Calculations on ordered CdS0.6Se0.4 (space group I-4m2) with r2SCAN yield a formation energy per atom of -0.80 eV/atom.
With HSE06, we obtain for Bi2RbTlS4 (space group C2) a formation energy per atom of -0.58 eV/atom.
Calculations on ordered CuAl0.5In0.5W2O8 (space group C2) with mBEEF (remark: doubtful: it includes the strain energy of another functional's geometry) yield a formation energy per atom of -2.09 eV/atom.
Calculations on CsHgBiBr3Cl3 (space group P1) with SOGGA (remark: doubtful: it includes the strain energy of another functional's geometry) yield a formation energy per atom of -1.07 eV/atom.
With PBEsol, we obtain for Pt2ZnBaO6 (space group Amm2) a formation energy per atom of -1.11 eV/atom.
Calculations on TaCrAs2 (space group P-3m1) with HSE06 yield a formation energy per atom of -0.48 eV/atom.
With AM05, we obtain for ordered Sr0.75Ca0.25Sb2 (space group Cm) (remark: doubtful: it includes the strain energy of another functional's geometry) a formation energy per atom of -0.66 eV/atom.
Calculations on HfNb3S6 (space group R-3) with HSE06 yield a formation energy per atom of -1.29 eV/atom.
Calculations on Bi2Ca2Ba3O2 (space group P-4m2) with MACE-MPA-0 (machine-learned potential) yield a formation energy per atom of -1.65 eV/atom.
Calculations on CdAs2PbO6 (space group R3) with LAK (remark: doubtful: it includes the strain energy of another functional's geometry) yield a formation energy per atom of -1.27 eV/atom.
With PBEsol, we obtain for TiTaGe (space group I4/mmm) a formation energy per atom of -0.49 eV/atom.
With r2SCAN, we obtain for NbLaMg2O6 (space group I4/m) a formation energy per atom of -2.65 eV/atom.
Calculations on ordered Sn0.2Si0.8C (space group I-4m2) with LDA (remark: doubtful: it includes the strain energy of another functional's geometry) yield a formation energy per atom of -0.01 eV/atom.
With LDA, we obtain for ordered Mg0.4Cd0.4Hg0.2Se (space group Imm2) (remark: doubtful: it includes the strain energy of another functional's geometry) a formation energy per atom of -0.72 eV/atom.
With HSE06, we obtain for HfNa2TeO6 (space group R-3) a formation energy per atom of -2.11 eV/atom.
Calculations on AlPtAuMg (space group F-43m) with r2SCAN+SOC (remark: doubtful: it includes the strain energy of another functional's geometry) yield a formation energy per atom of -0.72 eV/atom.
With r2SCAN+SOC, we obtain for IrCuAl2 (space group Cmme) a formation energy per atom of -0.71 eV/atom.
With PBEsol, we obtain for Cu4PdZn3 (space group Im-3m) a formation energy per atom of -0.14 eV/atom.
Calculations on Ga2Zn2LaSr (space group P-3m1) with r2SCAN+rVV10 (remark: doubtful: it includes the strain energy of another functional's geometry) yield a formation energy per atom of -0.53 eV/atom.
With HSE06, we obtain for CuNiTi4 (space group P4/mmm) (remark: doubtful: it includes the strain energy of another functional's geometry) a formation energy per atom of -0.18 eV/atom.
With r2SCAN, we obtain for HgLaSbO (space group P4/nmm) a formation energy per atom of -1.76 eV/atom.
Calculations on AuRu2Ti3 (space group P4/mmm) with r2SCAN yield a formation energy per atom of -0.65 eV/atom.
With r2SCAN+SOC, we obtain for NbSiSb (space group P4/nmm) a formation energy per atom of -0.46 eV/atom.
Calculations on ordered HfTa0.5Nb2.5S6 (space group P1) with PBEsol yield a formation energy per atom of -1.19 eV/atom.